When the (11-20) surface of InAlPAs in R3m (6.1 Å film) is calculated with RPBE, the computed smallest direct gap is 0.515 eV.
We ran PBEsol on the neutral Al_In defect in rhombohedral ordered Al0.25In0.75Sb0.25As0.75 in No. 160 (cell size N_atoms = 32) and found that its computed gap between filled and empty levels is 0.035 eV.